DFT results

Pb$_{3}$Zn$_{2}$S$_{5}$ in C2/m, #12, neutral Pb-on-Zn antisite defect, 30-atom supercell, referenced to the pure elements | GGA-PBEsol | ΔE$_{f}$: 0.02 eV